Computed values

SnF4(001) slab, reaction Sn(THF)* + 4 F* → Sn vacancy + SnF4(THF)(g) at a top Sn atom (originally bonded to 6 F), 1.65 nm² cell by ωB97M-V//r2SCAN+rVV10 (remark: not checked against measurements) => desorption energy of the etch product 4.61 eV
diamond (carbon), single vacancy adjacent to an Al substitutional (V_C–Al_C), charge 0, spin 1/2, about Cs symmetry, nucleus: C with 4 C at 1.53 to 1.54 Å, 2.45 Å from the atom with the most spin, mean of 4 alike by PBEsol on HSE06 geometries => isotropic ¹³C hyperfine coupling a 6.59 MHz, axial ¹³C hyperfine coupling b (A∥ = a + 2b) 1.86 MHz, net spin on the atom (in its Voronoi cell) 0.013 electrons
C_i near the interface of nitrided SiO2 with polar-face 4H-SiC, 0.6 Å into the amorphous SiO2 from interface 2, the C face, (000-1), of 4H-SiC against nitrided SiO2, bonded to 1 C + 1 O at charge +2, bonded to 1 C + 1 O + 1 Si at charge -2 by DFT-HSE06 (remark: one site in one model; the defect moves or rebonds away from this site) => net spin moment (charge state -1) 1 μB, length of the C atom's shortest bond, to O (charge state -1) 1.359 Å, intrinsic atomic orbital (IAO) charge of the C atom (charge state -1) -0.21 e, largest Hirshfeld spin of one atom, on C (charge state -1) 0.50 μB
homogeneous gas reaction in which MoI4 oxidatively adds N2H4 to afford Mo(NH2)2I4 by ωB97X-D3(BJ) => transition-state entropy at 298 K and 1 bar (relative to the separated reactants, triplet path, step 1 of 2) -156.2 J/(mol K), zero-point contribution to the transition-state enthalpy (relative to the separated reactants, triplet path, step 1 of 2) 6.5 kJ/mol
antiparallel bilayer of GaSe-type AlS sliding from AbbA BaaB to AbbA CbbC stacking, sites lettered from the bottom, anions in capitals by r2SCAN+rVV10 => lattice constant (fixed at the lone layer's) 3.557 Å
Se-substituted AlN (P63mc, N-site dopant fraction 2.78%, dopant concentration 1.3×10²¹ cm⁻³), periodic array of neutral dopants, at the undoped r2SCAN lattice, site symmetry m, no spin-orbit coupling by TASK on r2SCAN geometries (remark: not checked against measurements) => shift on doping of the lowest level into which the conduction band edge splits (majority spin) -1.783 eV, spectral weight of the lowest level into which the conduction band edge splits (majority spin) 12 %, shift on doping of the second-lowest level into which the conduction band edge splits (majority spin) 0.037 eV, spectral weight of the second-lowest level into which the conduction band edge splits (majority spin) 75 %
InAl3As4 (P-43m), W on Al's site, an ordered alloy by DD-RSH-CAM => highest stable charge 1 e, lowest stable charge -1 e
gas-phase ligand exchange MnCp2 + Al(CH3)3 → Mn(CH3)Cp + Al(CH3)2Cp by ωB97X-D3(BJ) => Al-C distance (reacting bond in the second reactant) 1.96 Å, Al-C Mayer bond order (reacting bond in the second reactant) 1.05, Hirshfeld charge on the Al in the second reactant 0.59 e
germanium (Fd-3m), ordered alloy with tin at a site fraction x = 1/16 on the germanium sublattice, neutral Ge15Sn cell of symmetry F-43m, in shear on (111) along [11-2], other stresses relaxed by DFT-PBEsol => true shear stress (at 21% shear strain) 4.23 GPa, true shear stress (at 24.5% shear strain) 4.24 GPa, true shear stress (at 28% shear strain) 4.16 GPa, true shear stress (at 31.5% shear strain) 4.05 GPa
A-type lanthanum oxide, Zn-for-La substitution (Zn_La), charge -2, spin 1/2, about Cs symmetry, nucleus: La with 7 O at 2.34 to 2.76 Å, 6.16 Å from the atom with the most spin by r2SCAN on HSE06 geometries (remark: this charge is never the stable one; the isotropic part lacks core polarization) => isotropic ¹³⁹La hyperfine coupling a 28.5 MHz, axial ¹³⁹La hyperfine coupling b (A∥ = a + 2b) 0.27 MHz
amorphous 2:3:1 indium-gallium-zinc oxide, O vacancy holding one H (charge 0; as H on metal; the missing O was bonded to 3 In; nearest metals In at 2.0 Å, In at 2.1 Å, Ga at 2.4 Å, In at 2.6 Å and Ga at 3.1 Å) by DFT-r2SCAN (remark: not checked against measurements; a learned potential made the glass; it may ionize in a larger cell; this form is never the stable one in HSE06) => standard deviation of the whole ESR pattern from In, Ga and H hyperfine splittings 114.8 mT, standard deviation of the whole ESR pattern from In, Ga and H hyperfine splittings (without the nucleus that adds most) 32.8 mT, participation ratio of the spin (as a share of a cell of about 170 atoms) 0.034
vitreous La2Hf2O7, reaction La-O + H2O → La-OH + H-O of one molecule with one La-O bond, at one 2.42 Å bond picked for a low transition state, with the attacked La bonded to 6 O, and the leaving O to 1 Hf and 2 La at angles of 104° and 131° to the bond by r2SCAN on r2SCAN+rVV10 geometries (remark: barely checked against measurements; a learned potential made the glass; other bonds change too; probably about 0.2 eV too low, to judge by coupled cluster on molecules; the search is unsure in glasses with a metal; the attacked bond doesn't fully break; the energy may include a settling of the glass) => transition-state energy (relative to the free gas and the empty glass) -0.70 eV